DFT results

r2SCAN meta-GGA predicts that H trapped at a vacancy of N in Ti2CN (I41/amd) (H next to 6 Ti) (remark: rough, from a coarse k-mesh) has a relaxation volume of 1.3 Å³.

r2SCAN meta-GGA predicts that a C-for-O substitution complexed with a Si-for-Zr substitution (CO–SiZr) in monoclinic zirconium oxide (P21/c) (charge +2, on the O site with 3 Zr at 2.05 to 2.16 Å) (remark: such values missed their lab check, which had only other elements) has an initial-state Zr 3d binding-energy shift from the perfect crystal (one atom 2.7 Å from the defect's centre) of 0.07 eV and an initial-state Zr 3d binding-energy shift from the perfect crystal (one atom 3.4 Å from the defect's centre) of 0.52 eV.